Simulation summary

L10 NiFe [P4/mmm], -1.5% uniaxial strain along [100]; PBEsol; density of states within about 0.2 eV of the Fermi level: 0.632 states/eV per atom; spin polarisation near the Fermi level: -25.75 %; largest spin moment on one atom: 2.553 μB; energy relative to the unstrained cell: 2.586 meV/atom; uniaxial stress, positive in tension: -4.692 GPa [observed: unstrained Fe0.5Ni0.5 (alloy, Fm-3m): ordered moment 2.54 μB (single crystal, for Fe, 300 K, disordered, neutron scattering)]
HfZrGe2 [#123]; optB88-vdW (remark: doubtful: it includes the strain energy of another functional's geometry); formation energy: -0.7 eV per atom
Na2AlInH8 [#38]; PBEsol+SOC; mean electron effective mass: 0.67 electron masses
KHI2 [#140], (001) biaxial strain, ε∥ = +3%, ε⊥ = 0; PET-OMat-S (machine-learned potential); lowest optical phonon at the zone centre (negative if imaginary): 29.66 cm⁻¹
In3Al2P4Sb [R3m], on the lattice of In3Al2As4Sb; PBEsol (remark: without LO-TO splitting); highest zone-center phonon frequency: 388 cm⁻¹
Mg2SnS3 [#164]; PBEsol; formation energy: -1.1 eV per atom
Ca2Pb3Bi2O2 [#115]; HSE12s (remark: without LO-TO splitting); highest zone-center phonon frequency: 327 cm⁻¹
Mn2B (dimanganese boride) [#140]; PBEsol+DMFT; largest lasting moment of a d shell in the paramagnet: 0.352 μB; largest instantaneous moment of a d shell: 1.979 μB; mass enhancement of the quasiparticles: 1.473